DFT results

Crystal; Functional; Remark; Ideal work of separation with unrelaxed surfaces [J m⁻²]
W3Tc deposited on a-SiO2; DFT (r2SCAN); a learned potential made the glass; 1.623
IrZr deposited on a-SiO2; DFT (r2SCAN); a learned potential made the glass; 1.849
Be3Mo deposited on a-SiO2; DFT (r2SCAN); a learned potential made the glass; 2.128
NiZr on amorphous SiO2; DFT (r2SCAN); a learned potential made the glass; 2.058
Ru3Be deposited on a-SiO2; DFT (r2SCAN); a learned potential made the glass; 1.282
RuTa on amorphous SiO2; DFT (r2SCAN); a learned potential made the glass; 1.635
Ir3Sc deposited on a-SiO2; DFT (r2SCAN); a learned potential made the glass; 1.465
Tc3Mo deposited on a-SiO2; DFT (r2SCAN); a learned potential made the glass; 1.601
Os3Al deposited on a-SiO2; DFT (r2SCAN); a learned potential made the glass; 1.119
Nb3Ta deposited on a-SiO2; DFT (r2SCAN); a learned potential made the glass; 2.202
Hf3Zr deposited on a-SiO2; DFT (r2SCAN); "a learned potential made the glass; the effective work function missed its lab check"; 3.199
Re3W deposited on a-SiO2; DFT (r2SCAN); a learned potential made the glass; 1.422